DFT results

vapor-phase conversion of Si(CH₃)₃(N(CH₃)₂) to SiCl(CH₃)₂(N(CH₃)₂) through ligand exchange with AlCl₃ (coproduct Al(CH₃)Cl₂)
functional: r2SCAN-D4//ωB97X-D3(BJ)
remark: not checked against measurements
activation enthalpy ΔH‡ at 298 K for the singlet pathway from isolated reactants: 53.7 kJ mol⁻¹

gas-phase reaction HfCp2Cl2 + C6H5OH → Hf(OC6H5)Cp2Cl + HCl, second reactant: a molecular model of a phenolic hydroxyl; surface modeled: an oxidised carbon mask, or a resist
functional: ωB97M-V//ωB97X-D3(BJ)
remark: not checked against measurements; the saddle lies below the separated products
activation enthalpy ΔH‡ at 298 K for the singlet pathway from isolated reactants: 15.0 kJ mol⁻¹